Simulation summary

At the rev-vdW-DF2 level, the reaction Al(C2H5)3I* → Al(C2H5)2I* + C2H5* on Al/Cu-terminated θ-CuAl2(101) (remark: the surface itself rearranges; the barrier may be too low, as DFT didn't follow the whole path) shows a Al-C distance in the transition state (breaking bond) of 2.54 Å, a magnitude of the transition state's imaginary frequency (rigid slab) of 76 cm-1, a net Bader charge on the adsorbate in the transition state of -0.73 e and a zero-point correction to the forward barrier of 0.01 eV.
According to rev-vdW-DF2, the reaction Al(CH3)3* → Al(CH3)2* + CH3* on Al-terminated RuAl(100) precovered with 5.6 Cl per nm² (1.07 nm² cell) (remark: the search may have missed a lower arrangement of the layer) has a Al-C distance in the transition state (breaking bond) of 3.59 Å, a magnitude of the transition state's imaginary frequency (rigid slab) of 45 cm-1, a net Bader charge on the adsorbate in the transition state of -0.14 e and a zero-point correction to the forward barrier of -0.07 eV.